Calculated properties

## thermal ALD of ZrSi2 on Si-terminated ZrSi2(021) (axes c < a < b) from ZrCpCl3, then SiCl4, then H2, doses: 10 Pa for 2 s then 100 Pa for 10 s then 100 Pa for 10 s, with 5 s purges
a mean-field microkinetic model on optB88-vdW//rev-vdW-DF2 (worse than guessing on published processes) results
remark: this model missed its lab check; the model has no sink for the precursor's carbon, so any that stays limits growth; some by-products' volatility is assumed; no growth of ZrSi2, with solid SiC favoured; that may be false, as this functional puts deposition too far uphill
net growth per cycle of silicon at a deposition temperature of 400 °C: 0.086 atoms/nm²
net growth per cycle of zirconium at a deposition temperature of 400 °C: 0.043 atoms/nm²